{"formula": "ζ-Nb2O5", "case": "substitutional rhodium impurity at the niobium site", "xc": "DD-RSH-CAM", "r_min(Rh–O), charge state q = +2 [Å]": 1.75, "Rh displacement from the ideal lattice site, charge state +2 [Å]": 0.28, "r_min(Rh–O), charge state q = +1 [Å]": 1.74, "Rh displacement from the ideal lattice site, charge state +1 [Å]": 0.26, "r_min(Rh–O), charge state q = 0 [Å]": 1.74, "Rh displacement from the ideal lattice site, charge state 0 [Å]": 0.22}